Calculated properties

Q: What does r²SCAN give for N diffusion along the Σ5 (001) twist grain boundary in fcc Cu (remark: this method missed its lab check; may depend on the cell's width)?
A: The activation energy Q for diffusion parallel to [310], incl. any defect formation is 0.48 eV, the activation energy Q for diffusion parallel to [-130], incl. any defect formation is 0.49 eV, the activation energy difference relative to bulk diffusion, along the easiest direction is -0.60 eV and the ΔQ + E_seg for the direction of lowest activation energy, with ΔQ = Qgb − Q_bulk is -1.26 eV.

Q: What does GGA-PBEsol give for gallium grain-boundary diffusion along the CSL Σ5 (310)[001] symmetric tilt boundary in face-centred cubic rhodium (remark: the same calculation in r2SCAN missed its lab check)?
A: The activation energy Q for diffusion parallel to [1-30], incl. any defect formation is 1.65 eV.